DFT results

Crystal; Case; Theory; Remark; Result
initially bare W(110), then modified (added F: 7.1 per nm²); recoil ejection of W from the surface, kick along the outward normal to the W atom, which has 10 W-W and 2 W-F bonds to the surface and lies 1.55 Å below the highest atom, 0.85 nm² cell at 0 K, one trajectory after a recoil of 11.98 eV; r2SCAN molecular dynamics; -; "gain in potential energy (at 15.68 fs) 1.65 eV; gain in potential energy (at 33.09 fs) 3.47 eV; gain in potential energy (at 51.88 fs) 5.50 eV; gain in potential energy (at 74.77 fs) 6.56 eV; gain in potential energy (at 97.65 fs) 7.59 eV; gain in potential energy (at 127.07 fs) 9.14 eV"
rearranged form of amorphous HfO2 with F, then modified (added HF: 1.7 per nm²); recoil ejection of H2O from the surface, 1.19 nm² cell, 0 K, one simulation of a 1.717 eV kick along the outward normal to the whole H2O unit, which is anchored by 1 O-Hf bond and whose O sits 0.58 Å below the top atom; r2SCAN molecular dynamics; "may be off, as the trajectory didn't conserve energy well; a learned potential made the glass"; "gain in potential energy (at 13.3 fs) 0.46 eV; gain in potential energy (at 28.3 fs) 0.91 eV; gain in potential energy (at 47.8 fs) 1.14 eV; gain in potential energy (at 71.8 fs) 1.27 eV"
bare (100)-oriented TiN surface; one impact of a neutral 35 eV Ar atom, at normal incidence onto a 0 K slab, trajectory passing 1.08 Å from N at the top and 1.12 Å from Ti 0.2 Å lower, depths measured from the host's highest atom, positive downward, negative above; r2SCAN molecular dynamics; one trajectory, not a mean; "gain in potential energy (at 30.2 fs) 17.47 eV; gain in potential energy (at 50.6 fs) 20.83 eV; gain in potential energy (at 104.2 fs) 21.12 eV; gain in potential energy (at 135.1 fs) 14.65 eV; gain in potential energy (at 149.7 fs) 12.17 eV; gain in potential energy (at 178.3 fs) 13.23 eV"
partially F-substituted H–Si(111), one H per top Si atom before 5.2 H→F exchanges per nm²; one impact of a neutral 50 eV Ar atom, perpendicular incidence, target point 0.1 Å from the highest Si, line 0.10 Å from H lying 1.5 Å above the top and 0.10 Å from Si lying at the top, substrate at 0 K, depth zero at the host's highest atom and negative above it; r2SCAN molecular dynamics; one trajectory, not a mean; "gain in potential energy (at 0.8 fs) 0.00 eV; gain in potential energy (at 5 fs) 0.11 eV; gain in potential energy (at 9.2 fs) 1.04 eV; gain in potential energy (at 13.4 fs) 5.48 eV; gain in potential energy (at 16.7 fs) 12.37 eV; gain in potential energy (at 18.2 fs) 10.67 eV"